First-principles data

| Crystal | Symmetry | System | Theory | Result |
|---|---|---|---|---|
| HoCuP2 | P4/nmm | (112) face | RPBE | adsorption energy of N by RPBE 0.50 eV |
| Tb2Ni3Ir | R-3m | (10-11) face | RPBE | adsorption energy of N by RPBE -0.66 eV |
| BaPtIn | P4/nmm | (001) face | RPBE | adsorption energy of N by RPBE 0.68 eV |
| NiZnSb | F-43m | (111) surface | RPBE | adsorption energy of N by RPBE 1.69 eV |
| YCoC2 | Amm2 | (111) face | RPBE | adsorption energy of N by RPBE -0.49 eV |
| Ba2Ge | Pnma | (001) surface | RPBE | adsorption energy of N by RPBE 0.02 eV |
| ErTaOs2 | P4/mmm | (001) face | RPBE | adsorption energy of N by RPBE -0.69 eV |
| Ni2OsIr2Pt | P4/mmm | (001) face | RPBE | adsorption energy of N by RPBE -0.29 eV; adsorption energy of O by RPBE 0.31 eV; adsorption energy of N less that of O by RPBE -0.60 eV |
| Mn3Fe6Ga3Ge2 | Amm2 | (100) surface | RPBE | adsorption energy of N by RPBE -1.49 eV; adsorption energy of O by RPBE -1.10 eV; adsorption energy of N less that of O by RPBE -0.39 eV |
| LaMgSnSb | P4/nmm | (102) face | RPBE | adsorption energy of N by RPBE -0.41 eV |
| ThRu2SiP | P4/mmm | (001) face | RPBE | adsorption energy of N by RPBE -0.88 eV |
| DyMgCoNi3 | R3m | (10-11) face | RPBE | adsorption energy of N by RPBE -0.68 eV |
| CeNiGa2 | Cmcm | (131) face | RPBE | adsorption energy of N by RPBE -0.98 eV |
| LaZnGa | Pnma | (101) surface | RPBE | adsorption energy of N by RPBE -1.05 eV |
| Fe15Ge13 | R-3m | (0001) face | RPBE | adsorption energy of N by RPBE 0.25 eV; adsorption energy of O by RPBE 0.28 eV; adsorption energy of N less that of O by RPBE -0.03 eV |
| NdRuSi | P4/nmm | (001) face | RPBE | adsorption energy of N by RPBE -0.81 eV |